Simulation summary

compound  space group  system  theory  remark  result
monoclinic hafnium dioxide  -  Ta_Hf–Sc_Hf center, charge -1, spin 1/2, about C1 symmetry, nucleus: Hf with 7 O at 2.04 to 2.24 Å, 3.42 Å from the atom with the most spin  DD-PBE0 on HSE06 geometries  -  net unpaired spin inside the atomic Voronoi polyhedron 0.008 electrons
As substituting for Si at the Σ3 (111)[1-10] symmetric tilt grain boundary in diamond-cubic Si  -  substituting on the most open Si site, charge +1, one solute atom per 1.16 nm²  r2SCAN meta-GGA  not checked against measurements; no finite-size charge correction  impurity segregation energy with respect to the substitutional position in bulk Si (negative = attractive) -0.02 eV
W(110)-(2×1) with 0.5 ML of O in threefold hollow sites  -  C atom (in C6H14N; bonded to 3 H and C; one of 4 alike) of the adsorbed product of the step SiH3(NiPr2) → SiH3* + NiPr2*, θ = 0.88 nm⁻²  r2SCAN ΔSCF on r2SCAN+rVV10 geometries  its lab check passed, but had no case like this; the product may have lower forms  C 1s binding energy (referenced to the Fermi level, calibrated to one measured line) 284.29 eV
the reactant complex of the gas-phase protolysis NbCl4F + HF → NbCl3F2 + HCl  -  singlet  ωB97M-V//ωB97X-D3(BJ)  not checked against measurements  enthalpy relative to the separated reactants at 298 K -27.6 kJ mol⁻¹
magnesium aluminum oxide spinel  -  point defect W_Mg  r2SCAN meta-GGA  this charge state isn't settled  Bader charge on W for defect charge state q = -1 0.70 e
gaseous GeF4(OH2)  -  name: aquatetrafluorogermanium  binary-encounter-Bethe (BEB) theory on G0W0 levels//ωB97X-D3(BJ)  not checked against measurements  position of the maximum in the electron ionisation cross-section 110 eV
SiH(SiH₃)₂-H + HO₂⁻ reaction (aqueous Si-H oxidation, cluster model of Si)  -  multistep oxidation pathway, [etchant] = 1 M, without additional explicit water  ωB97M-V/C-PCM//B3LYP-D4  this method missed its lab check; with so few waters the separated reactants lie too high, so the etchant seems too reactive  ΔG(separated reactants → reactant complex) at 25 °C 29.1 kJ mol⁻¹; ΔG(separated reactants → intermediate adduct) at 25 °C -34.4 kJ mol⁻¹; product-complex free energy at 25 °C, referenced to the free reactants -441.4 kJ mol⁻¹
Ga-Zn-O in the amorphous phase (Ga:Zn at. ratio 2:1)  -  O atom (bonded to 2 Ga and 1 Zn; 3.19 Å from the defect) at an O vacancy (charge +2; the missing O was bonded to 3 Ga; nearest metals Ga at 1.9 Å, Ga at 1.9 Å, Ga at 2.1 Å, Ga at 3.2 Å and Zn at 3.5 Å)  r2SCAN meta-GGA  not checked against measurements; a learned potential made the glass; includes a lasting rearrangement of the glass; without the cell's charged background, about 0.2 eV higher per unit of positive charge; with the core hole its sign may differ  O 1s BE shift (initial state only) vs. mean O BE of the defect-free film -0.15 eV; defect-induced initial-state shift in the O 1s binding energy of the same atom -0.25 eV
monoclinic (P21/c) Hf0.5Zr0.5O2 with Gd on 6.25% of the cation sites, Si on 3.12% of the cation sites and compensating vacancies on 1.56% of the O sites  -  stress-free, one quasi-random Zr15Hf14Gd2SiO63 cell  r2SCAN+rVV10  -  ⟨ε^S⟩, static relative permittivity 18.3; smallest eigenvalue of the static εr tensor at zero strain change 15.7; intermediate principal low-frequency dielectric constant at constant strain, ionic plus electronic 18.7; largest principal static dielectric constant at fixed strain 20.6
regular Hf-O bond near the interface of HfO₂ on GaN(0001)  -  1.4 Å into the amorphous HfO2 from interface 1, the Ga face, (0001), of GaN against HfO2, total charge 0, reaction: among the atoms of Hf-O + H2, a step that breaks H-H and forms O-H, Hf-H and Hf-H  r2SCAN meta-GGA  one path at one site in one model; a more direct path may be much lower; not checked against measurements  barrier for the forward reaction 0.96 eV; backward barrier 0.98 eV
polar Pca2₁ phase of Hf₀.₅Zr₀.₅O₂ with 6.25 cat.% Mg and 6.25 cat.% W  -  unstressed, a single quasi-random Hf₁₄Zr₁₄Mg₂W₂O₆₄ supercell, uniform P reversal in which polar and spacer layers trade places  DFT (PBEsol)  not checked against measurements  energy of the polarization-reversed state with respect to the starting state, for a fixed dopant arrangement 3.5 meV per formula unit; spontaneous polarization Ps (half the switched charge along c) 53.6 μC/cm²
HCHO* → HCO* + H* on acac-precovered Mo(110) (2.3 acac/nm²)  -  1.75 nm² cell, acac: acetylacetonate  optB88-vdW//rev-vdW-DF2  not checked against measurements; the layer rearranges into a higher form than its reference, and a lower one may exist; the layer has a lower arrangement that the search missed  reaction energy for separately adsorbed reactants and products -0.50 eV
CoH adsorbed on Co/Si-terminated CoSi2(110)  -  -  rev-vdW-DF2  -  shortest interfacial Co–Si bond, adsorbate Co to surface Si 2.38 Å; shortest Co-Co bond length at the adsorbate/surface interface 2.65 Å; Co–H bond length in the adsorbate 1.49 Å
rhombohedral antimony tritelluride  -  point defect Mn_Sb  HSE06 hybrid DFT  this charge state isn't settled  nearest-neighbour distance dNN of Mn (neighbour: Te), charge -1 2.91 Å; Δr(Mn) from the lattice site, q = -1 0.12 Å
second intermediate for Si-N bond breaking in Si3N4 wet etching by aqueous HF (cluster model Si(NH₂)₂(OH)-NHSiH₃)  -  1 further explicit water, etchant at 1 mol/L, associative path; at this point: adduct  ωB97M-V/SMD//B3LYP-D4  -  Wiberg bond order between the central Si and the leaving N 0.38; IAO net charge q(Si) of the central atom 1.79 e; IAO partial charge of the leaving nitrogen atom -0.94 e; Wiberg bond index of the newly formed Si–F bond 0.54
H₂O₂* → 2 OH* on Co(0001)  -  -  harmonic transition-state theory on r2SCAN+rVV10//rev-vdW-DF2  the same calculation in rev-vdW-DF2 missed its lab check on barriers; only an estimate, as no saddle converged  log₁₀ of the forward rate constant kf (s⁻¹) at 200 °C 12.1; log₁₀ of the forward rate constant kf (s⁻¹) at 300 °C 12.4; log₁₀ of the forward rate constant kf (s⁻¹) at 400 °C 12.6; 300 °C reverse rate constant per site at unit coverages, log10(k/s⁻¹) -27.3; log10 of the reaction probability per incident gas molecule at 300 °C 0.0
interstitial H in amorphous In2O3 (in cells of 150 atoms)  -  150-atom model no. 4  DD-PBE0  a learned potential made the glass; not checked against measurements  E_CBM − ε(+1/-1) for the lowest-energy site at each q (hydride only at q = -1) -1.31 eV; thermodynamic (+1/-1) level measured downwards from the conduction band minimum, with the site optimized separately for each charge state -0.73 eV
tungsten(IV) selenide  -  primary Se recoil, 2H phase, W coordination 3, 150 atoms, 0 K, r2SCAN+rVV10 a and c, Miller-Bravais recoil direction [-0.18 -0.82 1 0.12], 50° from the nearest bond, impact parameter 0.8 Å relative to the W atom 4.1 Å ahead  r2SCAN molecular dynamics  -  max. KE of any other atom (E_PKA = 29.7 eV) 5.7 eV; max. KE of any other atom (E_PKA = 35.7 eV) 7.0 eV; max. KE of any other atom (E_PKA = 42.8 eV) 9.9 eV; max. KE of any other atom (E_PKA = 46.9 eV) 12.4 eV; max. KE of any other atom (E_PKA = 51.4 eV) 15.1 eV
polar Pca2₁ phase of Hf₀.₅Zr₀.₅O₂ with 3.12 cat.% Ca and 6.25 cat.% Ta  -  unstressed, disorder represented by a single Zr₁₅Hf₁₄Ta₂CaO₆₄ quasirandom cell  DFT-LDA  not checked against measurements  Hill-averaged bulk modulus 227 GPa; GH 113 GPa
a single Cu adatom on monolayer 1T-ZrS2  -  -  r2SCAN+rVV10  may depend on the cell and k-mesh  adatom–S bond length (shortest) at the lowest-barrier diffusion transition state 2.13 Å; height above the topmost atom of the clean surface at the saddle point of the lowest-barrier hop 0.91 Å; Bader charge at the transition state for the most favourable hop 0.51 e; adatom spin moment magnitude (Hirshfeld) at the lowest-barrier hopping saddle point 0.00 μ_B
the reaction AlH(hfac)* → Al(hfac)* + H* on Al/Cu-terminated η2-CuAl(001) (axes b < c < a)  -  hfac: hexafluoroacetylacetonate  r2SCAN+rVV10//rev-vdW-DF2  this method puts whole depositions too far uphill  reaction energy for separately adsorbed reactants and products 0.76 eV
HCOOH* → HCO* + OH* on the Rh(111) surface with 1.9 (Cp) nm⁻² preadsorbed  -  supercell area of 1.57 nm²  RPBE//rev-vdW-DF2  the clean surface's cell may differ in width  difference in gas-referenced transition-state energy between the covered and clean surfaces (covered − clean) 0.15 eV
the reaction ZrBr2* + H* → ZrBr* + HBr* on Al-terminated D023-ZrAl3(110)  -  -  RPBE//rev-vdW-DF2  -  activation barrier with respect to the separately adsorbed reactants 1.83 eV
ZrSiO4  I41/amd  vacancy of O, charge +1, spin 1/2, about Cs symmetry, nucleus: O with 1 Si at 1.66 Å and 2 Zr at 2.16 to 2.27 Å, 3.92 Å from the atom with the most spin  HSE06 hybrid DFT  this charge is never the stable one  ¹⁷O Fermi contact term -5.94 MHz; anisotropic ¹⁷O hyperfine coupling constant b (A∥ = a + 2b) -1.42 MHz; net unpaired spin inside the atomic Voronoi polyhedron 0.029 electrons; net s-electron spin within the atom's projector augmented-wave sphere 0.001 electrons; p-orbital spin population in the atom's PAW sphere 0.004 electrons